Simulation summary

formula; symmetry; case; theory; remark; d_min(Cr–Ga), q = +1 [angstrom]
GaAlSb2; P-4m2; interstitial Cr, an ordered alloy; DD-RSH-CAM; this charge state isn't settled; 2.73